Simulation summary

RhIr3P2 in I41md; DFT-r2SCAN; volume 14 Å^3/atom
monoclinic Ni1 Y3 in C2/m, #12; DFT-r2SCAN; maximum on-site magnetic moment 0.13 Bohr magnetons; magnetic polarization J 0.11 T; absolute value of the spin polarization at EF 31 %; energy gain of the FM state over the most stable alternative spin configuration 23 meV per magnetic atom
Au2SiS3 in C222; r2SCAN+rVV10; G 12 GPa; modulus of elasticity in tension 31 GPa
Li2C5O5·2H2O in C2/c, neutral O vacancy; r2SCAN+rVV10; total magnetic moment change ΔM upon vacancy formation 0.00 Bohr magnetons
rhombohedral As5 Co2 Mn3 (01-12) in R-3m, #166; DFT-r2SCAN; surface energy 1.0 J m-2
hexagonal Pd3 Pt3 Sn2 in P63/mmc, #194; DFT-r2SCAN; E_f -0.4 eV per atom
rhombohedral Hf1 O3 Sn1 in R-3, #148; DFT-HSE06; theoretical minimum direct energy gap 4.11 eV
hexagonal Cu7 Ni4 Zn1 in P63, #173; DFT-r2SCAN; volume 11 Å^3/atom